Computed values

Within r²SCAN, N substituting for C (next to 2 Hf, 3 Ta and 1 V) in HfTa4VC4 (space group P2/m) (1 in 16) is found to have a substitution energy of -1.15 eV.
Y substituting for Zr in BaZrO3 (space group I4/mcm) (1 in 8) was studied in r²SCAN, where its substitution energy equals 3.25 eV.
N replacing Se (N$_{\mathrm{Se}}$) (site 1 of 6) in Cd$_{2}$MgSe$_{3}$ (space group P1, triclinic) (1/12 substitution) was studied in r²SCAN, where its substitution energy equals 3.80 eV.
Ga replacing Pt (Ga$_{\mathrm{Pt}}$) in SnCuPdPt (space group I-4m2, tetragonal) (1/8 substitution) was studied in r2SCAN+rVV10 (remark: doubtful: it includes the strain energy of another functional's geometry), where its substitution energy equals 1.39 eV.
Zn replacing Ga (Zn$_{\mathrm{Ga}}$) (site 1 of 3) in Ga$_{5}$In$_{2}$Sb$_{7}$ (space group I-4m2, tetragonal) (1/10 substitution) was studied in PET-MAD-S 1.6 (machine-learned potential), where its substitution energy equals 0.27 eV.
Pt replacing Pd (Pt$_{\mathrm{Pd}}$) (5-fold site) in Sn$_{4}$ZnPd$_{3}$La$_{2}$ (space group C222, orthorhombic) (1/9 substitution) was studied in PET-OMAD-S (machine-learned potential), where its substitution energy equals -0.23 eV.
Within PBEsol, Cd substituting for Ti in delta′-Ti2N (space group I41/amd) (1 in 20) is found to have a substitution energy of 3.67 eV.
Zr substituting for V (next to 4 Al, 1 Mn and 9 V) in V4MnAl (space group P4/mmm) (1 in 16) was studied in HSE06, where its substitution energy equals 0.37 eV.
Within r²SCAN, Sn substituting for Bi in Cs2Sr2AsBi (space group P4mm) (1 in 4) is found to have a substitution energy of 1.77 eV.
Within r²SCAN, Ir replacing Pt (Ir$_{\mathrm{Pt}}$) in Al$_{5}$Pt (space group I4/mcm, tetragonal) (1/4 substitution) is found to have a substitution energy of -0.29 eV.
Within MACE-MPA-0 (machine-learned potential), Re replacing Si (Re$_{\mathrm{Si}}$) in alpha-FeSi$_{2}$ (1/16 substitution) is found to have a substitution energy of 1.39 eV.
Se replacing Te (Se$_{\mathrm{Te}}$) (site 2 of 2) in La$_{6}$GeTe$_{3}$S$_{2}$ (space group C2/m, monoclinic) (1/9 substitution) was studied in r2SCAN+SOC (remark: doubtful: it includes the strain energy of another functional's geometry), where its substitution energy equals -0.69 eV.
F replacing O (F$_{\mathrm{O}}$) in rhombohedral perovskite CuLaO$_{3}$ (1/24 substitution) was studied in PBEsol (remark: doubtful), where its substitution energy equals -1.55 eV.
Within PET-OMat-S (machine-learned potential), Cr replacing Fe (Cr$_{\mathrm{Fe}}$) (next to 4 Fe, 2 Pd and 6 Pt) in PdPt$_{4}$Fe$_{5}$ (space group P2/m, monoclinic) (1/20 substitution) is found to have a substitution energy of 0.14 eV.
Within PET-MAD-S 1.6 (machine-learned potential), Bi replacing Ge (Bi$_{\mathrm{Ge}}$) (site 2 of 3) in Ge$_{3}$Sb$_{2}$SeTe$_{5}$ (space group P1, triclinic) (1/9 substitution) (remark: doubtful: it includes the strain energy of another functional's geometry) is found to have a substitution energy of -0.42 eV.
Zn replacing Cu (Zn$_{\mathrm{Cu}}$) (5-fold site) in Cu$_{2}$CaAs$_{2}$ (space group Cmme, orthorhombic) (1/12 substitution) was studied in HSE06, where its substitution energy equals 0.13 eV.
Al replacing Ge (Al$_{\mathrm{Ge}}$) (site 3 of 7) in Ge$_{7}$C (space group Pm, monoclinic) (1/28 substitution) was studied in HSE06, where its substitution energy equals -0.15 eV.
Zn substituting for Al (next to 6 Al, 2 Mo, 2 Rh and 2 W) in WMoRhAl5 (space group P4/mmm) (1 in 20) was studied in optB86b-vdW (remark: doubtful: it includes the strain energy of another functional's geometry), where its substitution energy equals 0.59 eV.
Within PET-OMat-S (machine-learned potential), Ca replacing Mo (Ca$_{\mathrm{Mo}}$) in MoAs$_{2}$ (space group C2/m, monoclinic) (1/12 substitution) is found to have a substitution energy of 0.48 eV.
Zr replacing W (Zr$_{\mathrm{W}}$) in C14 WBe$_{2}$ (1/12 substitution) was studied in TM (remark: doubtful: it includes the strain energy of another functional's geometry), where its substitution energy equals 1.38 eV.
Within r2SCAN+rVV10, Bi substituting for Si in ZnSiO3 (space group Ibam) (1 in 8) is found to have a substitution energy of 7.33 eV.
Within PBEsol, Cd replacing Au (Cd$_{\mathrm{Au}}$) in Zn$_{2}$AuBaGe (space group I4mm, tetragonal) (1/5 substitution) is found to have a substitution energy of 0.78 eV.
Si replacing P (Si$_{\mathrm{P}}$) in In$_{3}$NP$_{2}$ (space group Imm2, orthorhombic) (1/10 substitution) was studied in LDA (remark: doubtful: it includes the strain energy of another functional's geometry), where its substitution energy equals 1.71 eV.
Within PET-MAD-S 1.6 (machine-learned potential), Ba replacing K (Ba$_{\mathrm{K}}$) (site 2 of 3) in Cu$_{2}$NaK$_{3}$P$_{2}$ (space group Pm, monoclinic) (1/12 substitution) is found to have a substitution energy of -0.73 eV.
Si substituting for P (site 1 of 2) in Ba3In2P4 (space group C2/c) (1 in 16) was studied in PET-OMat-S (machine-learned potential), where its substitution energy equals 1.82 eV.
Within r²SCAN, Ge replacing P (Ge$_{\mathrm{P}}$) (site 1 of 2) in Al$_{2}$PAs (space group R3, rhombohedral) (1/8 substitution) is found to have a substitution energy of 1.94 eV.
Al substituting for Ge in Sc3CoIn3Ge2 (space group P31m) (1 in 6) was studied in PET-OMAD-S (machine-learned potential), where its substitution energy equals 0.69 eV.
Pt replacing Pd (Pt$_{\mathrm{Pd}}$) (8-fold site) in Al$_{4}$Pd$_{3}$Y$_{2}$Mg (space group P-4m2, tetragonal) (1/12 substitution) was studied in AM05 (remark: doubtful: it includes the strain energy of another functional's geometry), where its substitution energy equals -0.57 eV.
Within r2SCAN+SOC, Zn replacing In (Zn$_{\mathrm{In}}$) in InNbMg$_{2}$ (space group P4/mmm, tetragonal) (1/8 substitution) (remark: doubtful: it includes the strain energy of another functional's geometry) is found to have a substitution energy of 0.39 eV.
Cu substituting for Zn (site 1 of 3) in Cd5Zn3Se6Te2 (space group R3m) (1 in 9) was studied in MACE-MPA-0 (machine-learned potential), where its substitution energy equals 0.96 eV.
Within PBEsol, Se substituting for P in CdGePAs (space group Cc) (1 in 8) is found to have a substitution energy of 0.19 eV.
Within PET-MAD-S 1.6 (machine-learned potential), Zn substituting for Ga in Ir2Ni5Ga (space group Fmmm) (1 in 4) is found to have a substitution energy of 0.31 eV.